Computed values

Crystal, Symmetry, Method, Result
Li6CaSn2Bi, "Immm, orthorhombic", r²SCAN, crystallographic density D_x 3.73 g/cm^3; energy relative to the most stable decomposition products 197 meV/atom; E_coh 2.43 eV atom⁻¹; density of states at the Fermi energy 0.64 per eV per atom
HeB12, "R-3m, rhombohedral", r²SCAN, crystallographic density D_x 2.49 g/cm^3; E_coh 5.60 eV atom⁻¹
NaPd3Hg4Tl, P6/mmm, r²SCAN, crystallographic density D_x 11.08 g/cm^3; energy relative to the most stable decomposition products 5 meV/atom; E_coh 2.16 eV atom⁻¹; density of states at the Fermi energy 0.28 per eV per atom
La3SbO3, "Pnma, orthorhombic", r²SCAN, crystallographic density D_x 6.25 g/cm^3; energy relative to the most stable decomposition products 24 meV/atom; E_coh 6.35 eV atom⁻¹